First-principles data

Task: estimate the DFT (PBE) result for a (100)-oriented surface of ScZr3Si4 [Imm2, orthorhombic] (9.5 Å thick).
Answer: E_vac − EF 3.9 eV